Calculated properties

formula & space group & functional & density ρ [g/cm3] & average nearest-neighbor distance [Å] & length of lattice vector a [Å] & lattice constant c [Å] & ⟨d⟩ from the Lu site to its 14 NNs [Å] \\
\hline
Lu$_4$Au$_3$Li & P4/mmm & PBEsol & 12.57 & 2.987 & 3.521 & 13.82 & 3.233 \\